## baddeleyite-type HfO2, Nb on the Hf site complexed with In on the Hf site, net spin 1 μB at charge -1 and 2 μB at charge -2, in a metastable form at charge -1
HISS results
remark: the pair isn't bound at some charges; this method missed its lab check
double acceptor level (1-/2-) above Ev: 5.30 eV
double acceptor level (1-/2-) below Ec: 1.28 eV

## a shorted capacitor of tetragonal (P4mm) BaTiO3 (001) on SrO-ended SrRuO3(001) and under SrO-ended SrMoO3(001), 17 cation planes thick, ending in TiO2, cubic perovskite SrRuO3 and cubic perovskite SrMoO3 strained to fit the film, abrupt single-domain model, polarized away from the top interface, at the interface that the polarization points away from
r2SCAN+rVV10 results
remark: not checked against measurements
surface density of contacts between the film's Ti and the electrode's Sr: 25.4 per nm²
smallest interatomic separation between film-side Ti and electrode-side Sr: 3.37 angstrom
average Ti(film)–Sr(electrode) contact distance: 3.37 angstrom
surface density of contacts between the film's Ba and the electrode's Sr: 6.4 per nm²
smallest interatomic separation between film-side Ba and electrode-side Sr: 3.88 angstrom
average Ba(film)–Sr(electrode) contact distance: 3.88 angstrom